Crystal & Case & Functional & Remark & C_Q (e²qQ/h) of ¹⁷O [MHz] \\
\hline
non-crystalline InGaZnO$_4$ & O atom (bonded to 1 In, 2 Ga and 1 Zn; 3.62 Å from the defect) at interstitial H (charge +1; as a hydroxyl; nearest metals Ga at 2.3 Å, Zn at 2.6 Å, In at 2.8 Å, In at 2.9 Å and In at 3.0 Å) & HSE06 on r²SCAN geometries & such values missed their lab check; a learned potential made the glass; includes a lasting rearrangement of the glass; the sign means little, as η is near 1 & 2.70 \\
a-In–Ga–Zn–O with cation ratio In:Ga:Zn = 4:1:1 & O atom (bonded to 3 In and 1 Zn; 2.63 Å from the defect) at an O vacancy holding two H (charge +2; as one H on metal and a hydroxyl; the missing O was bonded to 3 In and 1 Zn; nearest metals Zn at 1.9 Å, In at 2.1 Å, In at 2.2 Å, In at 2.4 Å and In at 3.6 Å) & LAK on r²SCAN geometries & such values missed their lab check; a learned potential made the glass & 4.67 \\